DFT results

## Br6CdRb4 [R-3c]
r2SCAN+rVV10 results
modulus of rigidity: 9.5 GPa
Young's modulus: 24.1 GPa
lateral contraction ratio ν: 0.26
density: 3.98 g/cm^3
bulk modulus (K): 16.9 GPa
universal anisotropy index A^U: 0.10

## BrI3V2 [C2/m]
r2SCAN+U+rVV10 results
modulus of rigidity: 11.6 GPa
Young's modulus: 28.9 GPa
lateral contraction ratio ν: 0.24
density: 4.98 g/cm^3
bulk modulus (K): 16.0 GPa
universal anisotropy index A^U: 2.7

## Sc4PdCu2Ag [R-3m]
r2SCAN meta-GGA results
modulus of rigidity: 37.0 GPa
Young's modulus: 98.8 GPa
lateral contraction ratio ν: 0.34
density: 6.02 g/cm^3
bulk modulus (K): 100 GPa
universal anisotropy index A^U: 0.16

## Fe5P4Ti3 [Pm]
r2SCAN meta-GGA results
modulus of rigidity: 108 GPa
Young's modulus: 267 GPa
lateral contraction ratio ν: 0.24
density: 6.22 g/cm^3
bulk modulus (K): 171 GPa
universal anisotropy index A^U: 0.17